Calculated properties

formula	space group	system	theory	result
tetragonal Cr2Th3N6	I4/mmm, tetragonal	j: 1.0, double counting: following, bands: r2scan, kelvin: 600	r2SCAN+DMFT at 600 K with J = 1 eV, paramagnetic	paramagnetic DMFT band gap 0.0 eV; maximum single-axis long-lived local moment of the paramagnetic phase from DMFT 2.48 μ_B; largest instantaneous local magnetic moment along one axis from DMFT 2.875 μ_B
rhombohedral Fe2Co2Ge	R-3m, rhombohedral	-	PBEsol+DMFT at 600 K with a fixed double counting, paramagnetic	paramagnetic DMFT band gap 0.0 eV; largest instantaneous local magnetic moment along one axis from DMFT 2.55 μ_B; maximum single-axis long-lived local moment of the paramagnetic phase from DMFT 2.24 μ_B
rhombohedral Ta2VC2	R-3m, rhombohedral	-	r2SCAN+DMFT at 600 K with a fixed double counting, paramagnetic	paramagnetic DMFT band gap 0.0 eV; m*/m_DFT from DMFT 1.10; linear specific-heat coefficient γ (DMFT, per f.u.) 4.0 mJ/(mol K²); largest instantaneous local magnetic moment along one axis from DMFT 1.73 μ_B; maximum single-axis long-lived local moment of the paramagnetic phase from DMFT 0.06 μ_B
Fe4Ni3	I4/mmm	-	PBEsol+DMFT at 600 K with a fixed double counting, paramagnetic	paramagnetic DMFT band gap 0.0 eV; largest instantaneous local magnetic moment along one axis from DMFT 2.56 μ_B; maximum single-axis long-lived local moment of the paramagnetic phase from DMFT 2.19 μ_B